Cd2Ge4Mn3Re3 (Cmmm); PBEsol (remark: doubtful: the cell and its end members may not have kept one structure); energy of mixing from Mn3CdGe2 and Re3CdGe2 in the P6/mmm structure -5.166 meV/atom